vdW-DF2 run on In4Se3S (space group P2/m, monoclinic), 2D sheet, thickness 1 layer finished: hole effective mass m_h* harmonically averaged over directions = 3.147 m₀
BEEF-vdW run on SrSn2Te3 (space group Pmc21) (remark: doubtful) finished: hole effective mass m_h* harmonically averaged over directions = 0.321 m₀
HLE16 run on Cd2ZnWO6 (space group P21/c) finished: hole effective mass m_h* harmonically averaged over directions = 6.561 m₀
DFT-PBEsol run on Sn2PbCd2S5 (space group C2/m, monoclinic) (remark: doubtful: the gap is so narrow that the bands may be inverted) finished: hole effective mass m_h* harmonically averaged over directions = 0.280 m₀
optPBE-vdW run on Sc2InAl2N5 (space group Imm2, orthorhombic) finished: hole effective mass m_h* harmonically averaged over directions = 0.522 m₀
rSCAN run on Ge3Sn3Si2 (space group Cm, monoclinic) finished: hole effective mass m_h* harmonically averaged over directions = 0.066 m₀
DFT-PBEsol run on InAl2Ga2BP6 (space group Cm, monoclinic) finished: hole effective mass m_h* harmonically averaged over directions = 0.263 m₀, excess enthalpy over a mechanical mixture of Cm InGa4BP6 and Cm InAl4BP6 = 0.821 meV atom⁻¹
DFT-PBEsol run on Li4CuNBr2 (space group Immm, orthorhombic) (remark: doubtful) finished: hole effective mass m_h* harmonically averaged over directions = 1.099 m₀
r²SCAN+D4+SOC run on HgZn2SSe2 (space group Cm, monoclinic) finished: hole effective mass m_h* harmonically averaged over directions = 0.215 m₀
rSCAN run on SrAs2Se2S2 (space group P1, triclinic) (remark: doubtful) finished: hole effective mass m_h* harmonically averaged over directions = 1.296 m₀
DFT (LDA) run on CsKS (space group P4/nmm) finished: hole effective mass m_h* harmonically averaged over directions = 1.772 m₀
TASK run on Ba4Si3GeN8 (space group P-4, tetragonal) finished: hole effective mass m_h* harmonically averaged over directions = 0.857 m₀, median optical transition energy = 8.739 eV